Calculated properties

rhombohedral Na₂PtI₆ in #148, uniaxial strain ∥ [112̄0]: -3% by HSE06+D3(BJ) -> lowest zone-center optical phonon frequency (negative if imaginary) 37.62 cm⁻¹
tetragonal Mg₂NbPd₃ in #123 by N12 -> lowest zone-center optical phonon frequency (negative if imaginary) 91.75 cm⁻¹
tetragonal SrMg₂Sn₂ in #139, uniaxial strain ∥ [110]: -1.2% by DFT-PBEsol -> lowest zone-center optical phonon frequency (negative if imaginary) 42.78 cm⁻¹
MgRh5 in P-62m, +2% biaxial strain in the (0001) plane by MACE-MPA-0 (machine-learned potential) -> lowest zone-center optical phonon frequency (negative if imaginary) 89.33 cm⁻¹
tetragonal PbS₂ in #136 by DFT-r2SCAN -> lowest zone-center optical phonon frequency (negative if imaginary) -70.35 cm⁻¹
orthorhombic AtCl₃ in #36 by PET-MAD-S 1.6+D3(BJ) (machine-learned potential) -> lowest zone-center optical phonon frequency (negative if imaginary) 36.49 cm⁻¹
monoclinic AgInSe₂O₈ in #12 by PET-MAD-S 1.6 (machine-learned potential) -> lowest zone-center optical phonon frequency (negative if imaginary) 32.41 cm⁻¹
cubic InNiSn in #216 by DFT-PBEsol -> lowest zone-center optical phonon frequency (negative if imaginary) 142.0 cm⁻¹, electron-phonon coupling constant λ 0.261, electron mean free path λ (300 K) 17.60 nm